Al(C2H5)3 adsorbed on Al-terminated RuAl(100) precovered with 1.9 chd per nm², 1.61 nm² cell, chd: 1,3-cyclohexadiene
functional: rev-vdW-DF2
remark: this method missed its lab check on clean surfaces
adsorbate binding energy (negative = attractive): -1.70 eV

SiH3Cl adsorbed on the clean m-ZrO2(-111) surface, intact molecule, surface coverage 0.75 nm^-2
functional: ωB97M-V//r2SCAN+rVV10
remark: not checked against measurements; at best metastable, as a reacted form is lower in r2SCAN+rVV10
electronic adsorption energy ΔE_ads, exothermic negative: -1.11 eV

Al(CH3)3 adsorbed on the mixed aluminum/scandium-terminated (111) face of Al3Sc already covered with 4.3 N(CH3)2 species per square nanometer, surface cell area 1.16 nm²
functional: optB88-vdW//rev-vdW-DF2
remark: the same calculation in rev-vdW-DF2 missed its lab check on clean surfaces; the surface itself rearranges
adsorbate binding energy (negative = attractive): -1.06 eV

CH3CH2OH adsorbed on Ru(0001) precovered with 1.3 dmpd per nm², 1.59 nm² cell, dmpd: 2,4-dimethylpentadienyl
functional: rev-vdW-DF2
remark: this method missed its lab check on clean surfaces
adsorbate binding energy (negative = attractive): -0.69 eV

O3 adsorbed on a bare anatase TiO2(001) slab, intact molecule, surface coverage 0.78 nm^-2
functional: rev-vdW-DF2//r2SCAN+rVV10
remark: the real surface's reconstruction is left out; the surface is metastable, as it has a lower form; at best metastable, as a reacted form is lower in r2SCAN+rVV10; a bond of the surface opens
electronic adsorption energy ΔE_ads, exothermic negative: -1.08 eV

Si2Cl6 on (CH3)3CN-precovered (2.4 nm⁻²) Si-terminated tetragonal MoSi2(112), surface cell area 1.65 nm²
functional: r2SCAN+rVV10//rev-vdW-DF2
remark: the same calculation in rev-vdW-DF2 missed its lab check on clean surfaces
adsorbate binding energy (negative = attractive): -0.53 eV

atomic Cl adsorbed on Ru/Si-terminated CsCl-type RuSi(110) precovered with 14.4 Si per nm², 0.97 nm² cell
functional: optB88-vdW//rev-vdW-DF2
remark: the same calculation in rev-vdW-DF2 missed its lab check on clean surfaces; the surface itself rearranges
adsorbate binding energy (negative = attractive): -3.51 eV
E_ads − E_ads(clean surface), positive if weaker: -0.52 eV

HCl on the Al-terminated CuAl2(001) slab (θ phase, initial H adatom density 19.2 per nm²), surface cell area 1.46 nm²
functional: RPBE//rev-vdW-DF2
remark: the same calculation in rev-vdW-DF2 missed its lab check on clean surfaces
adsorbate binding energy (negative = attractive): 0.02 eV

hexafluorobutadiene adsorbed on fluorinated rutile SnO2(110), with 4.7 terminal F and 4.7 bridging F per nm², coverage 0.78 per nm², intact
functional: r2SCAN+rVV10
remark: not checked against measurements; the gap nearly closes, so it's sensitive to the cell and method; depends on the slab's thickness
electronic adsorption energy ΔE_ads, exothermic negative: -0.77 eV

Si/Ti-terminated Ti5Si3(0001) with adsorbed CH3NH2
functional: r2SCAN+rVV10//rev-vdW-DF2
remark: the same calculation in rev-vdW-DF2 missed its lab check; run without spin, with rev-vdW-DF2's change with spin added; the program warned about an electronic state
adsorbate binding energy (negative = attractive): -1.53 eV
formation energy (gas-phase references: CH4, NH3, H2): -0.38 eV

CO adsorbed on bare rutile GeO2(110), coverage 0.93 per nm², intact
functional: r2SCAN+rVV10
remark: depends on the slab's thickness
electronic adsorption energy ΔE_ads, exothermic negative: -0.63 eV

Rh(EtCp)(chd) adsorbed on Rh(111) precovered with 5.7 NH per nm², 1.57 nm² cell, chd: 1,3-cyclohexadiene
functional: r2SCAN+rVV10//rev-vdW-DF2
remark: the same calculation in rev-vdW-DF2 missed its lab check on clean surfaces; the slab's lower magnetic state isn't used
adsorbate binding energy (negative = attractive): -1.24 eV

CH3CH(CH3)OH adsorbed on Mo(110) precovered with 4.5 N(CH3)2 per nm², 1.12 nm² cell
functional: RPBE//rev-vdW-DF2
remark: the same calculation in rev-vdW-DF2 missed its lab check on clean surfaces
adsorbate binding energy (negative = attractive): 0.17 eV

fluorine adatom on Si-terminated IrSi(011) (lattice axes b < a < c) bearing 5.1 preadsorbed Cl atoms per square nanometre, surface cell area 1.57 nm²
functional: optB88-vdW//rev-vdW-DF2
remark: the same calculation in rev-vdW-DF2 missed its lab check on clean surfaces
adsorbate binding energy (negative = attractive): -4.65 eV
E_ads − E_ads(clean surface), positive if weaker: 0.84 eV

MeOH adsorbed on AlN(0001), with OH on three in four of the top Al atoms and H2O on the rest, intact molecule, surface coverage 1.00 nm^-2
functional: ωB97M-V//r2SCAN+rVV10
remark: not checked against measurements; the slab has an unscreened polarization field; the surface is metastable, as it has a lower form
electronic adsorption energy ΔE_ads, exothermic negative: -0.68 eV

C2H4 on fluorinated bixbyite Y2O3(111) (3.1 bridging F/nm²), intact molecule, surface coverage 0.52 nm^-2
functional: rev-vdW-DF2//r2SCAN+rVV10
remark: not checked against measurements
electronic adsorption energy ΔE_ads, exothermic negative: -0.48 eV

adsorbed Ir(CH2CHCH2)(CO)3 on Ir(100)
functional: rev-vdW-DF2
remark: this method missed its lab check
adsorbate binding energy (negative = attractive): -5.11 eV
formation energy relative to Ir(s), CH4(g), H2O(g) and H2(g): 4.59 eV

adsorbed SiHF3 on Pt(111)
functional: r2SCAN+rVV10//rev-vdW-DF2
remark: the same calculation in rev-vdW-DF2 missed its lab check; some starts fell apart, so it may be short-lived
adsorbate binding energy (negative = attractive): -0.34 eV
formation energy (gas-phase references: HF, SiH4, H2): -4.49 eV

adsorbed Ti(CH3)Cl3 on the silicon-terminated (111) surface of C54-phase TiSi2 already bearing 17.6 hydrogen adatoms per square nanometer, surface cell area 1.36 nm²
functional: optB88-vdW//rev-vdW-DF2
remark: the same calculation in rev-vdW-DF2 missed its lab check on clean surfaces; the surface itself rearranges; the layer rearranges into a higher form than its reference, and a lower one may exist; it may split as it lands; the layer has a lower arrangement that the search missed; the search may have missed a lower arrangement of the layer; may include a further rebuilding of the surface
adsorbate binding energy (negative = attractive): -0.62 eV

SiCl4 adsorbed on Si-terminated NbSi2(10-12) precovered with 3.9 CH3O per nm², 1.53 nm² cell
functional: r2SCAN+rVV10//rev-vdW-DF2
remark: the same calculation in rev-vdW-DF2 missed its lab check on clean surfaces
adsorbate binding energy (negative = attractive): -0.42 eV
E_ads − E_ads(clean surface), positive if weaker: -0.01 eV

EtSH adsorbed on fluorinated α-Al2O3(0001), with 5.1 terminal F and 5.1 bridging F per nm², intact molecule, surface coverage 0.73 nm^-2
functional: RPBE-D3//r2SCAN+rVV10
remark: not checked against measurements
electronic adsorption energy ΔE_ads, exothermic negative: -0.87 eV

tetrakis(dimethylamido)hafnium(IV) on the clean TaC(100) surface, intact molecule, surface coverage 0.78 nm^-2
functional: r2SCAN+rVV10
remark: this method missed its lab check
electronic adsorption energy ΔE_ads, exothermic negative: -3.67 eV

adsorbed HBr on β-Si3N4(0001) terminated with 6.0 Cl plus 6.0 NH per nm², intact molecule, surface coverage 0.67 nm^-2
functional: RPBE-D3//r2SCAN+rVV10
remark: not checked against measurements
electronic adsorption energy ΔE_ads, exothermic negative: -0.17 eV

SiH4 adsorbed on the Si-terminated Mo3Si(110) surface precovered with 17.7 Si atoms/nm², surface cell area 1.35 nm²
functional: RPBE//rev-vdW-DF2
remark: the same calculation in rev-vdW-DF2 missed its lab check on clean surfaces; the search may have missed a lower arrangement of the layer
adsorbate binding energy (negative = attractive): 0.17 eV

bare Si(111)-(2×2) with adatoms and rest atoms, with adsorbed BCl3, intact molecule, surface coverage 0.65 nm^-2
functional: RPBE-D3//r2SCAN+rVV10
remark: the same calculation in r2SCAN+rVV10 missed its lab check; at best metastable, as a reacted form is lower in r2SCAN+rVV10
electronic adsorption energy ΔE_ads, exothermic negative: -1.22 eV

B2H6 adsorbed at the bare (110) facet of GaAs, intact molecule, surface coverage 0.74 nm^-2
functional: ωB97M-V//r2SCAN+rVV10
remark: the same calculation in r2SCAN+rVV10 missed its lab check
electronic adsorption energy ΔE_ads, exothermic negative: -0.37 eV

N2 on GaN(0001) with 75% of top Ga sites capped by NH2 and 25% by NH3, intact molecule, surface coverage 0.95 nm^-2
functional: r2SCAN+rVV10
remark: not checked against measurements; the slab has an unscreened polarization field
electronic adsorption energy ΔE_ads, exothermic negative: -0.11 eV

WCl5 adsorbed on Ge(100)-(2×1), with one OH and one H on each dimer, and every OH on the same side of the row, coverage 0.78 per nm², intact
functional: RPBE-D3//r2SCAN+rVV10
remark: not checked against measurements; a bond of the surface opens
electronic adsorption energy ΔE_ads, exothermic negative: -1.93 eV

Co(iPr-dad)2 adsorbed on Co/Si-terminated CoSi(100) precovered with 14.1 Si per nm², 1.56 nm² cell, iPr-dad: 1,4-diisopropyl-1,4-diazabutadiene
functional: RPBE//rev-vdW-DF2
remark: the same calculation in rev-vdW-DF2 missed its lab check on clean surfaces; the surface itself rearranges
adsorbate binding energy (negative = attractive): 0.39 eV
E_ads − E_ads(clean surface), positive if weaker: -0.37 eV

Mo(C6H6)2 adsorbed on bare θ-TaN(0001), ending in Ta, coverage 1.12 per nm², intact
functional: r2SCAN+rVV10
remark: this method missed its lab check; partly dissociated, with a bond stretched by over 18%; the surface is metastable, as it has a lower form
electronic adsorption energy ΔE_ads, exothermic negative: -5.68 eV

CH3CHCH2 adsorbed on Al-terminated Ni2Al3(10-11)
functional: optB88-vdW//rev-vdW-DF2
remark: the same calculation in rev-vdW-DF2 missed its lab check
adsorbate binding energy (negative = attractive): -1.63 eV
formation energy referenced to gas-phase CH4 and H2: 1.17 eV

TiF4 adsorbed on Al-terminated γ-TiAl(110) precovered with 17.5 Al per nm², 1.37 nm² cell
functional: r2SCAN+rVV10//rev-vdW-DF2
remark: the same calculation in rev-vdW-DF2 missed its lab check on clean surfaces; the slab's lower magnetic state isn't used
adsorbate binding energy (negative = attractive): -2.09 eV
E_ads − E_ads(clean surface), positive if weaker: 0.81 eV